{"compound": "Mo impurity in Rh at T = 500 K", "method": "r2SCAN meta-GGA", "free energy of solute segregation to grain boundaries [eV]": -0.164, "segregation energy at the most favourable site [eV]": -0.175, "volume change per solute atom [Å³]": 1.489}
{"compound": "Pb dissolved in Co (hcp) at 850 K", "method": "r2SCAN meta-GGA", "free energy of solute segregation to grain boundaries [eV]": -0.642, "segregation energy at the most favourable site [eV]": -0.756, "volume change per solute atom [Å³]": 12.447}
{"compound": "H impurity in W at T = 700 K", "method": "r2SCAN meta-GGA", "free energy of solute segregation to grain boundaries [eV]": -0.989, "segregation energy at the most favourable site [eV]": -1.198, "volume change per solute atom [Å³]": 2.796}
{"compound": "Cr impurity in Pt at T = 900 K", "method": "r2SCAN meta-GGA", "free energy of solute segregation to grain boundaries [eV]": 0.123, "segregation energy at the most favourable site [eV]": -0.097, "volume change per solute atom [Å³]": -1.821}
{"compound": "Sr impurity in Co at T = 400 K", "method": "r2SCAN meta-GGA", "free energy of solute segregation to grain boundaries [eV]": -3.021, "segregation energy at the most favourable site [eV]": -3.459, "volume change per solute atom [Å³]": 16.459}
{"compound": "P impurity in Ag at T = 550 K", "method": "r2SCAN meta-GGA", "free energy of solute segregation to grain boundaries [eV]": -0.432, "segregation energy at the most favourable site [eV]": -0.754, "volume change per solute atom [Å³]": -1.356}
{"compound": "C impurity in Cu at T = 700 K", "method": "r2SCAN meta-GGA", "free energy of solute segregation to grain boundaries [eV]": -0.730, "segregation energy at the most favourable site [eV]": -0.960, "volume change per solute atom [Å³]": 9.577}
{"compound": "V impurity in Ni at T = 850 K", "method": "r2SCAN meta-GGA", "free energy of solute segregation to grain boundaries [eV]": -0.203, "segregation energy at the most favourable site [eV]": -0.264, "volume change per solute atom [Å³]": 1.738}
{"compound": "Mo impurity in Au at T = 900 K", "method": "r2SCAN meta-GGA", "free energy of solute segregation to grain boundaries [eV]": -0.110, "segregation energy at the most favourable site [eV]": -0.054, "volume change per solute atom [Å³]": 0.105}
{"compound": "As impurity in Ru at T = 550 K", "method": "r2SCAN meta-GGA", "free energy of solute segregation to grain boundaries [eV]": -1.048, "segregation energy at the most favourable site [eV]": -1.279, "volume change per solute atom [Å³]": 1.249}
{"compound": "Ba impurity in Cu at T = 650 K", "method": "r2SCAN meta-GGA", "free energy of solute segregation to grain boundaries [eV]": -2.260, "segregation energy at the most favourable site [eV]": -2.828, "volume change per solute atom [Å³]": 25.429}
{"compound": "Pb impurity in Ir at T = 750 K", "method": "r2SCAN meta-GGA", "free energy of solute segregation to grain boundaries [eV]": -1.292, "segregation energy at the most favourable site [eV]": -1.812, "volume change per solute atom [Å³]": 7.484}
{"compound": "Pb in W at 650 K", "method": "r2SCAN meta-GGA", "free energy of solute segregation to grain boundaries [eV]": -2.142, "segregation energy at the most favourable site [eV]": -2.566, "volume change per solute atom [Å³]": 5.852}
{"compound": "Mg impurity in Ta at T = 850 K", "method": "r2SCAN meta-GGA", "free energy of solute segregation to grain boundaries [eV]": -0.584, "segregation energy at the most favourable site [eV]": -0.546, "volume change per solute atom [Å³]": 1.429}
{"compound": "Zr impurity in Ru at T = 850 K", "method": "r2SCAN meta-GGA", "free energy of solute segregation to grain boundaries [eV]": -0.585, "segregation energy at the most favourable site [eV]": -0.970, "volume change per solute atom [Å³]": 6.850}
{"compound": "Zr impurity in Mo at T = 500 K", "method": "r2SCAN meta-GGA", "free energy of solute segregation to grain boundaries [eV]": -0.668, "segregation energy at the most favourable site [eV]": -1.048, "volume change per solute atom [Å³]": 4.758}
{"compound": "Pb impurity in Cu at T = 700 K", "method": "r2SCAN meta-GGA", "free energy of solute segregation to grain boundaries [eV]": -0.864, "segregation energy at the most favourable site [eV]": -1.330, "volume change per solute atom [Å³]": 14.297}
{"compound": "La impurity in Al at T = 400 K", "method": "r2SCAN meta-GGA", "free energy of solute segregation to grain boundaries [eV]": -1.858, "segregation energy at the most favourable site [eV]": -2.381, "volume change per solute atom [Å³]": 27.032}
{"compound": "Os impurity in Ag at T = 450 K", "method": "r2SCAN meta-GGA", "free energy of solute segregation to grain boundaries [eV]": -0.042, "segregation energy at the most favourable site [eV]": -0.073, "volume change per solute atom [Å³]": -4.208}
{"compound": "Si impurity in Ir at T = 550 K", "method": "r2SCAN meta-GGA", "free energy of solute segregation to grain boundaries [eV]": -0.936, "segregation energy at the most favourable site [eV]": -1.400, "volume change per solute atom [Å³]": -1.758}
{"compound": "Mn impurity in Ir at T = 850 K", "method": "r2SCAN meta-GGA", "free energy of solute segregation to grain boundaries [eV]": -0.116, "segregation energy at the most favourable site [eV]": -0.207, "volume change per solute atom [Å³]": -0.903}
{"compound": "P impurity in W at T = 900 K", "method": "r2SCAN meta-GGA", "free energy of solute segregation to grain boundaries [eV]": -2.430, "segregation energy at the most favourable site [eV]": -2.873, "volume change per solute atom [Å³]": -3.850}
{"compound": "Al impurity in Pt at T = 750 K", "method": "r2SCAN meta-GGA", "free energy of solute segregation to grain boundaries [eV]": 0.026, "segregation energy at the most favourable site [eV]": -0.358, "volume change per solute atom [Å³]": -2.004}
{"compound": "Ir dissolved in Co (hcp) at 750 K", "method": "r2SCAN meta-GGA", "free energy of solute segregation to grain boundaries [eV]": -0.136, "segregation energy at the most favourable site [eV]": -0.235, "volume change per solute atom [Å³]": 5.014}
{"compound": "H impurity in Ti at T = 750 K", "method": "r2SCAN meta-GGA", "free energy of solute segregation to grain boundaries [eV]": -0.044, "segregation energy at the most favourable site [eV]": -0.182, "volume change per solute atom [Å³]": 1.585}
{"compound": "Ca dissolved in Co (hcp) at 450 K", "method": "r2SCAN meta-GGA", "free energy of solute segregation to grain boundaries [eV]": -1.506, "segregation energy at the most favourable site [eV]": -1.400, "volume change per solute atom [Å³]": 13.019}
{"compound": "Co impurity in Mo at T = 700 K", "method": "r2SCAN meta-GGA", "free energy of solute segregation to grain boundaries [eV]": -0.950, "segregation energy at the most favourable site [eV]": -1.295, "volume change per solute atom [Å³]": -3.508}